DFT results

| Compound | Symmetry | Case | Functional | Remark | Only stable charge state [e] |
|---|---|---|---|---|---|
| Ge4SeS3 | P-1 | Te on Se's site, an ordered alloy | r²SCAN+rVV10 with HSE06 band edges | - | 0.00 |
| rhombohedral bismuth(III) telluride | - | point defect Pd_{i} | DD-RSH-CAM | a lower state may be missing; a further charge may be stable; this method missed its lab check | 0.00 |
| AlAs₄In₃ | P4̄3m | Er atom occupying an In lattice site, alloy with an ordered atomic arrangement | DD-RSH-CAM | - | 0.00 |
| alpha-germanium monoselenide | Pnma, No. 62 | point defect Be_{Ge} | r²SCAN+rVV10 with HSE06 band edges | - | 0.00 |